Simulation summary

4H-silicon carbide, platinum at the silicon position, 4H polytype, charge -2, spin 1, on the hexagonal site of Si, about C3v symmetry, nucleus: C with 4 Si at 1.87 to 1.91 Å, 4.8 Å from the atom with the most spin, mean of 3 alike by r2SCAN on HSE06 geometries (remark: the ground state is unsure) → site spin magnetisation (Voronoi-cell integration) 0.008 electrons
LaCu2Si2 in I4/mmm by r2SCAN (remark: not checked against measurements) → electron-phonon coupling parameter 0.292, λtr along the a axis 0.304, transport electron-phonon coupling constant λtr along c 0.299, logarithmic average phonon frequency ω_log 19.2 meV